DFT-r2SCAN predicts that the (100) surface of Pt8Ge [I4/mmm] (8.3 Å film) has a surface energy σ of 1.63 J/m^2.
DFT-r2SCAN gives the (11-20) surface of CrAlF6 [R-3] (5.0 Å film) a highest spin magnetic moment among all atomic sites of 2.403 Bohr magnetons.
HSEsol gives Cd substituting for Ni in Fe2PtNiN [P4/mmm] (1 in 6) a net magnetic moment of the simulation cell (spin only) of 39.7 Bohr magnetons and a highest spin magnetic moment among all atomic sites of 3.257 Bohr magnetons.
DFT-PBEsol predicts that a film with its surfaces parallel to the (001) planes of YAgS₂ (film thickness ~12 Å, plane indexed on the ordered lattice, O replacing the outermost S atoms) has an electron affinity of 2.65 eV.
DFT-HSE06 predicts that a neutral vacancy on the titanium sublattice (8-fold site) in orthorhombic Ti₃Mo₂Si₃ [Amm2, orthorhombic] (32-atom cell, μ_i = μ_i(pure element)) (remark: doubtful: it includes the strain energy of another functional's geometry) has a formation energy E_f of 2.78 eV.
DFT-r2SCAN gives a (110) film of Ba2MgAu (about 8 Å thick (on the ordered crystal's own axes)) a workfunction of 2.37 eV.
DFT-r2SCAN predicts that Cu3AgO4 [Pmmm] has a formation enthalpy of -0.55 eV/atom.
MGGAC predicts that a (101̄0)-oriented hexagonal Al₃AsSb₂ surface [P6₃mc, hexagonal] (7.3 Å slab) has an ionisation energy of 5.51 eV.
DFT-HSE06 predicts that a (101)-oriented tetragonal Nb₄GaSb₂ surface [I4/mcm, tetragonal] (8.9 Å slab) has a calculated band gap of 0.00 eV.
WC gives a (110)-oriented cubic Co₃Al surface [Fm3̄m, cubic] (5.9 Å slab) a magnetization M of 1.00 μB/atom.
DFT-PBEsol predicts that hexagonal Fe₂CoNi [P6̄m2, hexagonal] has a lattice constant a of 2.452 Å and a lattice constant c of 8.098 Å.
optB88-vdW predicts that cubic YLuF₆ [Fm3̄m, cubic] has an effective mass of electrons of 0.61 m₀.
DFT-r2SCAN gives a neutral vacancy on the zirconium sublattice in monoclinic ordered Zr₀.₅Ti₀.₅Sb [P2₁, monoclinic] (cell size N_atoms = 32) a mean outward relaxation of the nearest neighbours around the defect of -0.022 Å and a displacement d_max of the most displaced host atom of 0.155 Å.
PBEsol+SOC predicts that the (100) surface of Rh4Co [C2/m] (11.4 Å film) has a magnetization M of 0.42 μB/atom.
PET-MAD-S 1.6 (machine-learned potential) gives tetragonal Ca₂Mg₃InZn₈ [P4̄m2, tetragonal] an average volume per atom of 19.0 A^3/atom.
DFT-HSE06 gives trigonal Co₁₀NiCu [P3m1, trigonal] (remark: doubtful: it includes the strain energy of another functional's geometry) a formation enthalpy of 0.02 eV/atom.
DFT-r2SCAN predicts that a neutral W vacancy (site 3 of 3) in W3Rh5 [Amm2] (32-atom cell, Rh-rich) has a formation energy E_f of 1.73 eV.
DFT-HSE06 gives orthorhombic SrPF [Cmcm, orthorhombic] an average volume per atom of 19.2 A^3/atom.
DFT-r2SCAN gives rhombohedral Nb₃W₃Ga₂ [R32, rhombohedral] an average volume per atom of 16.2 A^3/atom.
HISS gives a (001)-oriented monoclinic LaSeO₃F surface [P2₁/m, monoclinic] (13.4 Å slab) a calculated band gap of 5.84 eV.
BLYP gives a (100)-oriented tetragonal TiMnSb surface [P4/nmm, tetragonal] (4.1 Å slab) a calculated band gap of 0.00 eV.
DFT-PBEsol predicts that a (112̄0)-oriented trigonal ordered Cs₁.₅Rb₁.₅Bi surface [P3m1, trigonal] (6.4 Å slab) has an electron affinity of 1.84 eV.
WC gives a (110)-oriented surface of tetragonal zinc(II) oxide (ZnO) [I4/m, tetragonal] (11.6 Å slab) an electron affinity of 4.41 eV. When ZnO (wurtzite, P63mc) is measured, the electron affinity is 4.35 eV.
DFT-r2SCAN predicts that a (100)-oriented orthorhombic Pd₅Zn₂Si surface [Pbam, orthorhombic] (13.4 Å slab) has an average nearest-neighbour interatomic distance of 2.471 Å, a z_max − z_min of the slab's atomic positions of 12.39 Å and a min. internuclear distance of 2.348 Å.
DFT (LDA) gives tetragonal HfNb₅B₄ [P4/m, tetragonal] a near-Fermi-level density of states (DOS, window half-width ≈ 0.4 eV) of 0.426 states/eV per atom.
TM gives Te substituting for Cu in 3R β-CuCNS [R3m] (1 in 8) a net magnetic moment of the simulation cell (spin only) of 1 Bohr magnetons.
DFT (LDA) predicts that a (101̄0)-oriented trigonal Ga₆SbAs₅ surface [P31m, trigonal] (18.2 Å slab) has a calculated band gap of 0.57 eV.
rev-vdW-DF2 predicts that IrPd2Sn4 [R-3m] has a calculated band gap of 0.00 eV.
PET-OMat-S (machine-learned potential) predicts that tetragonal LaZnNiGe₂ [I4̄m2, tetragonal] (remark: without LO-TO splitting) has an ω_max(Γ) of 230 cm⁻¹.
SCAN gives rhombohedral Li₄SrAs₂ [R3̄m, rhombohedral] (remark: doubtful: it includes the strain energy of another functional's geometry) a formation enthalpy of -0.98 eV/atom.
mBEEF gives LaMn2Al2C [P4/mmm] a near-Fermi-level density of states (DOS, window half-width ≈ 0.4 eV) of 0.563 states/eV per atom, a spin polarization near E_F of 19.51 % and a highest spin magnetic moment among all atomic sites of 2.675 Bohr magnetons.
DFT-PBEsol predicts that HfZr2Rh2NiAl3 [Amm2] has a near-Fermi-level density of states (DOS, window half-width ≈ 0.2 eV) of 0.528 states/eV per atom.